- CuGe12Si16P3 (P1), interstitial F: r²SCAN relaxation volume of one F interstitial 7.1 Å^3, net spin moment change of the simulation cell after inserting one fluorine atom 0.00 μB
- Ca3MgO4 (Pm-3m): HSE calculated electronic band gap 5.02 eV
- Ca2LaTaO6 (Pc): HSE V/N 13.6 Å^3/atom
- Ru3AuAl4 (Pmmm): r²SCAN G-modulus 118 GPa, elastic modulus (E) 297 GPa
- SiTeS (P21/c): r2SCAN+rVV10, without spin-orbit coupling, averaged at 300 K, over all directions average hole effective mass 1.96 m_e
- ZnAs (Pbca), (101) surface: r²SCAN surface energy 0.58 J/m²
- anti-Ruddlesden-Popper Sr4Sb2O (I4/mmm): r2SCAN+rVV10 calculated electronic band gap 1.30 eV
- Tl2MgSnS4 (I-42m): r²SCAN V/N 25.6 Å^3/atom
- Bi2SeS2 (R-3m): HSE calculated smallest valence-to-conduction band separation at the same k-point 1.22 eV
- rutile GeO2 (P42/mnm): DFT-LDA mean specific surface energy of the Wulff polyhedron 1.57 J/m², area fraction of the dominant facet family in the Wulff shape 31 %, flatness of the equilibrium crystal habit 1, elongation of the Wulff polyhedron 1.557, degree of sphericity of the equilibrium crystal habit 0.93, energy of formation of a 5 nm nanocrystal -1.908 eV atom⁻¹
- Ti5Ru6Al (Immm): r²SCAN total magnetic moment per atom 0.00 μB per atom
- Ag2CdSiSeS3 (Cm): r²SCAN theoretical density 4.79 g/cm3, energy above the convex hull of competing phases 25 meV/atom, crystal binding energy relative to isolated atoms 3.39 eV atom⁻¹
- Ca3Pt2Ga (Fd-3m): r²SCAN enthalpy of formation -0.74 eV atom⁻¹
- Sc2InS4 (Fd-3m), neutral S vacancy (VS), S-rich growth conditions: r²SCAN formation energy E_f 2.83 eV
- Ca2Si (Fm-3m): r²SCAN G-modulus 27 GPa, elastic modulus (E) 66 GPa
- Ta4BTe8 (Pbam): r2SCAN+rVV10, from the Fermi surface average plasma frequency 1.86 eV